Computed values

1. Cr3IrN in #221, (110) surface plane: r²SCAN specific surface energy 2.51 J m-2
2. Li5Ni2(PO4)3 in #11: r²SCAN+U volume per atom 10.6 Å³/atom
3. Ti2GeSi3 in Pmmn: r²SCAN B0 129 GPa
4. BaCu(AsO4)F in #19, temperature: 300: HSE four-phonon scattering fraction for heat-carrying phonons at 300 K (BTE, HSE06) 16.5 %, Λ at κ_cum/κL = 0.5 (HSE06 phonon BTE, 300 K) 8.8 nm
5. Au2SnTe2S in Cmc21: HSE computed minimum direct band gap 0.18 eV, computed fundamental gap including spin–orbit effects 0.06 eV
6. Pt7InSb2 in I4/mmm: r²SCAN+rVV10 ΔHf -0.37 eV/atom
7. MgGa5O8 in #216: r²SCAN optical transmission window width above the lowest-energy plasmon 0.12 eV, width of the energy window where the principal components of Re ε differ in sign 0.00 eV, chroma √(a*² + b*²) 36, CIELAB L* 30, red–green coordinate a* 34, yellowness (b*) 13
8. HgCd2Se2S in #36, (010) surface plane: r²SCAN+rVV10 specific surface energy 0.39 J m-2